crystal, space group, system, method, energy of cleavage [J/m^2]
monoclinic Se7 Ta1 Te1 Zr3, "Cm, No. 8", "two-dimensional crystal, 1 layer", rVV10, 0.4
monoclinic As1 Co1 O4, "C2/m, No. 12", "two-dimensional crystal, 4 layers", HSE06+D3, 0.3
trigonal Cl2 P1 Rh1, "P3m1, No. 156", "two-dimensional crystal, 1 layer", PET-OMat-S+D3(BJ) (machine-learned potential), 0.2
orthorhombic ordered CoTeCl0.5Br0.5, "Pmm2, No. 25", "two-dimensional crystal, 1 layer", rVV10, 0.4
alpha-magnesium chloride, -, "two-dimensional crystal, 2 layers", DFT-LDA, 0.2
rhombohedral Bi2Te3 (bismuth telluride), "R3m, No. 160", "two-dimensional crystal, 3 layers", PET-OMat-S+D3(BJ) (machine-learned potential), 0.4
monoclinic As1 Br1 S1, "P2_1/m, No. 11", "two-dimensional crystal, 1 layer", r2SCAN+D3(BJ)-ATM, 0.2
monoclinic F8 Hf1 Sn2, "C2/m, No. 12", "two-dimensional crystal, 1 layer", rVV10, 0.3
hexagonal Cl1 Sb1 Se1, "P6_3mc, No. 186", "two-dimensional crystal, 2 layers", HSE06+D3, 0.2
monoclinic CoPS3 (cobalt phosphorus trisulfide), "C2/m, No. 12", "two-dimensional crystal, 1 layer", rev-vdW-DF2, 0.3
trigonal S1 Se5 Zr3, "P31m, No. 157", "two-dimensional crystal, 1 layer", r2SCAN+D3(BJ), 0.3
monoclinic Fe1 S6 Ta2, "C2/m, No. 12", "two-dimensional crystal, 2 layers", r2SCAN+rVV10, 0.4